Computed values

compound & space group & case & method & remark & result \\
\hline
CdSe$_{4}$Zn$_{3}$ & P$\bar{4}$3m & antimony dopant on a cadmium site, 1 out of 4 & DFT (LDA) & doubtful: it includes the strain energy of another functional's geometry & substitution energy 3.0 eV \\
Cs2AgInCl6 double perovskite & Fm-3m & - & DFT (PBEsol) & - & calculated maximum gap around the Fermi energy 0.883 eV; calculated ε(lowest unoccupied) − ε(highest occupied) 0.883 eV \\
Al$_{2}$CoRu(001) surface & P2$_{1}$ & slab thickness = 9.3 Å & DFT (PBE) & - & WF 4.5 eV \\
AlInO$_{4}$Zn(11$\bar{2}$0) surface & R3m & slab thickness = 4.9 Å & PBE+D3 & - & valence band maximum below the vacuum level 5.8 eV \\